DFT results

compound  case  theory  remark  absolute vacuum-level difference between the two surfaces [eV]
unsupported 8-cation-layer HfO₂ (011) slab cleaved from the monoclinic P21/c phase  4 H₂O(ads) per side per cell, cell area 37 Å²  LDA on r2SCAN+rVV10 geometries  not checked against measurements; some molecules are loosely bound and turn easily; sensitive to the arrangement of H  0.01
unsupported 8-cation-layer Hf₀.₅Zr₀.₅O₂ (-101) slab cleaved from the monoclinic P21/c phase  Hf and Zr ordered in alternating planes, 3 × (O → NH) per face per 35 Å² surface cell  r2SCAN on r2SCAN+rVV10 geometries  not checked against measurements; sensitive to the arrangement of H  0.01
unsupported 8-cation-layer ZrO₂ (-101) slab cleaved from the monoclinic P21/c phase  1 HF(ads) per side per cell, cell area 35 Å²  LDA on r2SCAN+rVV10 geometries  not checked against measurements; sensitive to the arrangement of H  0.00